Computed values

MnIrZnGa (space group F-43m) by r²SCAN -> absorptive part of the interband relative permittivity at 3 eV 8.1, absorptive part of the interband relative permittivity at 5 eV 7.9
LaZn3Ga3 (space group P2_1/m, #11) by r²SCAN -> bulk modulus 73 GPa